Simulation summary

Crystal	Space group	Theory	Calculated maximum gap around the Fermi energy [eV]	Calculated gap between the highest occupied and lowest unoccupied levels [eV]
Rb<sub>2</sub>NaRhBr<sub>6</sub>	P-3m1	DD-PBE0	4.336	4.336